Task: estimate the PBE result for a (001) slab of MoPt2 (space group Immm, #71) (d_slab = 12.5 Å).
Answer: work function 5.42 eV